## Ca2Pt7CuP3 (I-4m2)
r2SCAN results
modulus of rigidity: 54.0 GPa
elastic modulus: 146 GPa
ν: 0.35
mass per unit volume: 12.3 g/cc
inverse volume compressibility: 166 GPa
universal anisotropy index A^U: 0.02

## Ca2CoIr3Ga4 (P-4m2)
r2SCAN results
average volume per atom: 18.0 Å³ per atom

## Cu2Au13 (P-1)
r2SCAN results
3d-projected local density of states at the Fermi level per eV per copper atom: 0.10
5d-projected local density of states at the Fermi level per eV per gold atom: 0.082

## Nb14WAl (P4/mmm)
r2SCAN results
optical absorption per unit volume of a small spherical particle in water between 400 and 700 nm: 13 μm²/μm³
optical absorption per unit volume of a small spherical particle in water between 700 and 1350 nm: 3.2 μm²/μm³

## YRhGa4 (Pmma)
r2SCAN results
g(EF): 0.32 per eV per atom

## YHfCo2Zn (Imm2)
r2SCAN results
remark: metallic, and in good metals electrons carry most of the heat
Pugh ratio (K/G): 2.62
longitudinal acoustic velocity: 4.44 km s⁻¹
transverse wave speed cT: 2.23 km s⁻¹
Debye sound velocity vD: 2.50 km s⁻¹
Debye temperature θD: 291 K
κ_min: 0.76 W/mK

## RhCuAg (P4/nmm)
r2SCAN results
Re(ε) at 633 nm: -18
imaginary part of the dielectric function at 633 nm: 21

## La5Y3 (Pmmm)
r2SCAN results
NN La–Y separation: 3.70 Å
minimum La–La interatomic distance: 3.71 Å